DFT results

When Nd7B8C8Te2SeS2 [P1] is calculated with r2SCAN+rVV10, the shear modulus is 74 GPa and the Young's modulus is 180 GPa.